- tetragonal La2SbSe (No. 123): optB88-vdW computed energy gap 0.00 eV
- KBiCl6 (R-3m): DFT-r2SCAN atomic volume 33.8 Å³/atom